Computed values

Task: estimate the DD-r2SCANH with spin-orbit coupling result for CsBrF in I4/mmm, No. 139.
Answer: calculated bandgap energy 5.5 eV

Task: estimate the r2SCAN result for InBe₂CuTe₄ in I4̄, No. 82.
Answer: atomic volume 26 Å^3/atom

Task: estimate the DD-r2SCANH with spin-orbit coupling result for Cd₃LaTlSe₅ in R3m, No. 160.
Answer: calculated bandgap energy 1.9 eV

Task: estimate the an independent-particle absorption spectrum (r2SCAN, shifted to HSE06's gap) result for Mg3P2 in Ia-3.
Answer: IPA birefringence Δn(0) in the static limit 0.000, polarization-dependent absorption edge shift 0.00 eV and calculated absorption onset offset E_onset − Eg 0.64 eV

Task: estimate the r2SCAN result for IrScLu in Pnma, No. 62.
Answer: atomic volume 21 Å^3/atom

Task: estimate the the Bethe-Salpeter equation (on r2SCAN's bands) result for YSCl in Pmmn, No. 59.
Answer: Eb^BSE (lowest singlet exciton) 0.399 eV and singlet–triplet energy gap ΔEST 101.4 meV

Q: What does optB86b-vdW give for TcWSb in F4̄3m, No. 216?
A: The atomic volume is 19 Å^3/atom.

Task: estimate the the Bethe-Salpeter equation (on r2SCAN's bands, from G0W0's gap) result for Nb₂SrO₆ in Pbcn, No. 60 (gap: G0W0).
Answer: calculated first bright exciton energy (based on the G0W0 gap) 4.84 eV